Simulation summary

When the (100) surface of Cs2NbSeCl5 (I4mm) (3.6 Å film) is calculated with PET-OMAD-S+D3(BJ) (machine-learned potential), the surface formation energy is 0.25 J m⁻².